Computed values

* NaBa3O [P63/mmc]: r2SCAN density 3.58 g/cm3, energy relative to competing phases 92 meV per atom, energy of cohesion 3.06 eV/atom, Fermi-level density of states 0.89 per eV per atom
* C6O2N4F6 [P21/c]: r2SCAN+rVV10 density 2.19 g/cm3, energy relative to competing phases 340 meV per atom, energy of cohesion 5.00 eV/atom
* MgAl2SiN4 [Pmn21]: r2SCAN density 3.21 g/cm3, energy relative to competing phases 4 meV per atom, energy of cohesion 5.59 eV/atom
* SnAsN3 [P21]: r2SCAN density 5.15 g/cm3, energy relative to competing phases 492 meV per atom, energy of cohesion 3.65 eV/atom
* Pr2PdO4 [I4/mmm]: r2SCAN density 7.40 g/cm3, energy relative to competing phases 49 meV per atom
* Sm3AuO6 [P-1]: HSE06 density 8.57 g/cm3, energy relative to competing phases -11 meV per atom
* MgCd2Se3 [Imm2]: r2SCAN density 4.81 g/cm3, energy relative to competing phases 3 meV per atom, energy of cohesion 2.90 eV/atom
* Ba3La4O9 [R3]: r2SCAN density 5.83 g/cm3, energy relative to competing phases 55 meV per atom, energy of cohesion 6.26 eV/atom
* La3AlO6 [Cmc21]: r2SCAN+rVV10 density 5.82 g/cm3, energy relative to competing phases 44 meV per atom, energy of cohesion 7.03 eV/atom
* GaGeS3 [P-31m]: r2SCAN+rVV10 density 3.84 g/cm3, energy relative to competing phases 100 meV per atom, energy of cohesion 3.75 eV/atom
* MgTc [Pm-3m]: LDA density 6.78 g/cm3, energy relative to competing phases 701 meV per atom, Fermi-level density of states 1.94 per eV per atom
* CeNiTeO6 [P42nm]: r2SCAN+U density 6.17 g/cm3, energy relative to competing phases 75 meV per atom